Simulation summary

BiAlPAs (space group No. 8)
functional: MACE-MPA-0 (machine-learned potential)
remark: without LO-TO splitting
highest zone-center phonon: 374 cm-1